First-principles data

freestanding Ga2O3 membrane with (100) faces and 6 cation layers, taken from the β polymorph (C2/m), indexed with a 12.2 × 3.0 × 5.8 Å unit cell, 2×1 lateral cell, unpassivated faces, 2 Mg at Ga sites plus 1 vacant O site per 35 Å² cell, dopants in the next-to-outermost cation layer | one-shot HSE06 on r²SCAN+rVV10 orbitals and geometries (remark: not checked against measurements) | solution energy (taking up rock-salt MgO and giving off β-Ga2O3) 0.775 eV per Mg
a free-standing (001) film of 6 cation layers cut from polar orthorhombic (Pca21) Hf0.5Zr0.5O2, polar axis c, Hf and Zr in alternate planes, 1×2 cell, with 2 × (OH⁻ added on the positive face and H⁺ added on the negative face), doped with 1 Mg for Hf and 1 O vacancy per 53 Å² cell, dopants in the middle layers | PBEsol on r²SCAN+rVV10 geometries (remark: not checked against measurements; the doped film is only metastable; includes a rearrangement of a face) | magnesium dissolution energy (rock-salt MgO in, monoclinic HfO2 out) 0.827 eV per Mg